Crystal	Space group	Case	Theory	Result
PtCuAl4	#166	neutral Cu self-interstitial (Cu_i), 24-atom cell	SCAN	density of states within about 0.4 eV of the Fermi level 0.308 states/eV per atom
face-centered cubic palladium	-	(001) facet, 9.8 Å film	GGA-PBE	density of states within about 0.2 eV of the Fermi level 2.180 states/eV per atom